DFT results

r2SCAN+rVV10 run on Pt3Te8 (space group R-3) finished: nearest neighbours (Pt–Te) = 2.67 Å
r2SCAN run on Ca3Ni2Ga4 (space group C2/m) finished: elastic constant (C11) = 104 GPa, elastic constant (C12) = 35.7 GPa, elastic constant (C13) = 29.9 GPa, elastic constant (C22) = 145 GPa, elastic constant (C23) = 42.8 GPa, elastic constant (C33) = 107 GPa
r2SCAN run on PtSnO4 (space group P2/m) finished: electron density of states mass = 0.52 m_e, effective density of conduction states at 300 K = 9.3e+18 per cm³, distance to the next conduction band = 2.79 eV, hole mass = 1.8 m_e, hole density of states mass = 2.4 m_e, effective density of valence states at 300 K = 9.1e+19 per cm³
r2SCAN+rVV10 run on Sr6AuN (space group C2/m) finished: volume = 38.9 Å³ per atom